At the PBEsol ΔSCF on r2SCAN geometries level, the C(O)-Ca(Al) complex in alpha-aluminum(III) oxide in R3̄c (charge +1, atom: Al with 3 O at 1.72 to 1.75 Å and 1 C at 1.93 Å, 1.9 Å from the defect) (remark: such values missed their lab check, which had only other elements) shows an Al 2p core-level shift relative to the perfect crystal of -0.33 eV.